Computed values

Compound & Symmetry & Case & Theory & Remark & Defect formation energy [eV] \\
\hline
ordered Ga$_{0.75}$Al$_{0.25}$Se$_{0.625}$S$_{0.375}$ & P3m1 & neutral Se monovacancy (site 4 of 5), relative to the pure elements, supercell of 48 atoms & PET-OMAD-S+D3(BJ) (machine-learned potential) & - & 2.44 \\
Sn$_2$BaF$_5$I & Pmma & neutral Ba monovacancy, relative to the pure elements, supercell of 36 atoms & hybrid DFT (HSE06) & doubtful: it includes the strain energy of another functional's geometry & 9.55 \\